First-principles data

We ran r2SCAN+U on Li2GaMoO4 (space group Cc) and found that its cell volume per atom is 9.6 Å³ per atom.

When Hf3PtC (space group P4/mmm) is calculated with r2SCAN, the cell volume per atom is 16.8 Å³ per atom.

When NiF3 (space group R-3) (transition: Curie) is calculated with r2SCAN linear response, the paramagnetic Curie temperature θp from linear-response theory is 83 K and the linear-response magnon bandwidth W is 35 meV.

When K2RhHfO6 (space group Fm-3m, #225) is calculated with r2SCAN, the cell volume per atom is 12.7 Å³ per atom.